Computed values

Ba3Al2MoO9 [P-3m1, No. 164], pressure: 4 GPa
functional: DFT-PBEsol
remark: without LO-TO splitting
top optical phonon: 760 cm-1

F [C2/m, No. 12], pressure: 1.5 GPa
functional: rVV10
remark: without LO-TO splitting
top optical phonon: 897 cm-1

SrAg2GaAl [Imm2]
functional: DFT-PBEsol
remark: without LO-TO splitting
top optical phonon: 246 cm-1

Sb2S2Se [R-3m], -2.25% biaxial strain in the (0001) plane, other dimensions held
functional: PET-MAD-S 1.6+D3(BJ) (machine-learned potential)
remark: without LO-TO splitting
top optical phonon: 303 cm-1

Mn6GaSn2Si3 [Cmmm, No. 65], pressure: 16 GPa
functional: MACE-MPA-0 (machine-learned potential)
remark: doubtful: it relaxed to a cell whose proportions differ from the given one's by over 8%; without LO-TO splitting
top optical phonon: 365 cm-1

CaLa2Cu [P4mm]
functional: DFT-PBEsol
remark: without LO-TO splitting
top optical phonon: 157 cm-1

Ti2Ir2BiSb [P-4m2, No. 115], constrained to the Hf2Ir2BiSb lattice
functional: DFT-PBEsol
remark: without LO-TO splitting
top optical phonon: 235 cm-1

Rb2InBiI6 [R-3, No. 148], biaxially strained by -1.2% in the (11-20) plane
functional: DFT-r2SCAN
remark: without LO-TO splitting
top optical phonon: 111 cm-1

Sc2Zn4AlGa3 [C222]
functional: DFT-PBEsol
remark: without LO-TO splitting
top optical phonon: 325 cm-1

ZrPdCuSn [F-43m, No. 216]
functional: DFT-PBEsol
remark: without LO-TO splitting
top optical phonon: 168 cm-1

Sc2SbTe [P4/mmm, No. 123]
functional: PET-OMat-S (machine-learned potential)
remark: without LO-TO splitting
top optical phonon: 206 cm-1

ordered Mg0.25Cd0.75Te [C2/m, No. 12]
functional: PET-OMat-S (machine-learned potential)
remark: doubtful: the cells may differ in a second way, such as a distortion that only some of them made, so their differences needn't come from the stated change; without LO-TO splitting
top optical phonon: 212 cm-1

Si4C3Ge [Pmm2, No. 25], pressure: 3 GPa
functional: DFT-HSE06
remark: without LO-TO splitting
top optical phonon: 817 cm-1

LaAl2Si2 [P-3m1, No. 164]
functional: DFT-r2SCAN
remark: without LO-TO splitting
top optical phonon: 369 cm-1

CuAuSn8 [C222, No. 21]
functional: DFT-HSE06
remark: without LO-TO splitting
top optical phonon: 151 cm-1

ordered Zn0.5Hg0.5Te0.5Se0.5 [Cm, No. 8]
functional: DFT-r2SCAN
remark: without LO-TO splitting
top optical phonon: 203 cm-1

AuNi5Sn2 [I4/mmm, No. 139]
functional: SevenNet-l3i5 (machine-learned potential)
remark: without LO-TO splitting
top optical phonon: 229 cm-1

Li3AuCl4 [R3m]
functional: DFT-HSE06
remark: without LO-TO splitting
top optical phonon: 415 cm-1

Nb2Ni [I4/mcm, No. 140]
functional: PET-OMat-S (machine-learned potential)
remark: without LO-TO splitting
top optical phonon: 319 cm-1

SiWO5 [Amm2, No. 38]
functional: PET-OMat-S (machine-learned potential)
remark: without LO-TO splitting
top optical phonon: 886 cm-1

Hf3TaO [Pm-3m, No. 221]
functional: DFT (LDA)
remark: without LO-TO splitting
top optical phonon: 537 cm-1

LaAuAl5 [P4/mmm, No. 123]
functional: PET-OMAD-S (machine-learned potential)
remark: without LO-TO splitting
top optical phonon: 304 cm-1

Sn2Si3C3 [Pm, No. 6]
functional: DFT-r2SCAN
remark: without LO-TO splitting
top optical phonon: 991 cm-1

Pd3In [Pm-3m, No. 221], uniaxially strained by +0.8% along [110]
functional: WC
remark: without LO-TO splitting
top optical phonon: 207 cm-1